r²SCAN predicts that AuAlTe2 (space group I-42d, No. 122) (remark: without LO-TO splitting) has a highest phonon wavenumber at q = 0 (without LO–TO splitting) of 310 1/cm. PBEsol predicts that BaSnN2 (space group I-42d, No. 122) has a directionally averaged hole effective mass (harmonic mean) of 1.248 m0, a G_VRH of 32.38 GPa, a Young's modulus E in the Hill approximation of 86.44 GPa, a second-order elastic constant C11 of 197.2 GPa and a second-order elastic constant C12 of 68.11 GPa. vdW-DF-cx gives Ti2Mo (space group C2/m, No. 12) an electronic density of states near the Fermi level (within about 0.2 eV) of 1.427 states/eV per atom and an average Fermi velocity of 2.713 10⁵ m/s. PBEsol gives La2Rh (space group R-3m, No. 166) ((0001)-plane biaxial strain: -2.4%, cell clamped out of plane) (remark: doubtful: it relaxed to a cell whose proportions differ from the given one's by over 8%) a lowest optical-branch frequency at the BZ center (negative for an imaginary mode) of 73.53 1/cm. SevenNet-0 (machine-learned potential) gives SrNi2As2 (space group I4/mmm, No. 139) a formation energy from the elements of -0.68 eV/atom. r²SCAN predicts that Ga3InAsSb2P (space group Pm, No. 6) has an average distance from the In site to its 4 nearest neighbors of 2.661 Å. PET-OMAD-S (machine-learned potential) gives Cu3Si2 (space group R-3m, No. 166) (strained +2.25% in shear between [0001] and [1-100]) (remark: without LO-TO splitting) a highest phonon wavenumber at q = 0 (without LO–TO splitting) of 338 1/cm. r2SCAN+D3(BJ) gives Zr3MoPd2Si3 (space group Amm2, No. 38) an electronic density of states near the Fermi level (within about 0.2 eV) of 0.451 states/eV per atom.